Crystal  Case  Theory  Remark  Eth (thermochemical, 0 K) [eV]
the gas-phase dissociative ionization e⁻ + TeS2 → TeS⁺ + S + 2 e⁻  -  CCSD(T)//ωB97X-D3(BJ)  not checked against measurements; spin-contaminated  11.08
gas-phase DEA reaction NbH₅ + e⁻ → NbH₄⁻ + H  -  PBE0-D3(BJ)//ωB97X-D3(BJ)  not checked against measurements  0.53
gas-phase dissociative ionization e⁻ + iPrNH2 → (CH3)2CNH2⁺ + H + 2 e⁻  parent molecule: isopropylamine  B2GP-PLYP-D3(BJ)//ωB97X-D3(BJ)  this method's mean absolute error is over its lab check's limit  8.96
gas-phase dissociative electron attachment e⁻ + MgCl(NHMe) → Mg(NHMe) + Cl⁻  -  r²SCAN-D4//ωB97X-D3(BJ)  not checked against measurements  1.19
NH₂⁻ formation from gaseous Mo(NH₂)₄ by electron-induced ion-pair dissociation, leaving Mo(NH₂)₃⁺  -  PBE0-D3(BJ)//ωB97X-D3(BJ)  not checked against measurements  8.97
the gas-phase dissociative ionization e⁻ + Si(tBu)F2 → Si(tBu)F + F⁺ + 2 e⁻  -  B2GP-PLYP-D3(BJ)//ωB97X-D3(BJ)  not checked against measurements  22.63
gas-phase dissociative ionization e⁻ + Rh(EtCp)(cod) → Rh(cod) + EtCp⁺ + 2 e⁻  cod: 1,5-cyclooctadiene  r²SCAN-D4//ωB97X-D3(BJ)  not checked against measurements; a ground state's spin is unsure  11.63
gas-phase dissociative electron attachment e⁻ + AlH(iBu) → AlH + iBu⁻  -  ωB97M-V//ωB97X-D3(BJ)  not checked against measurements  1.60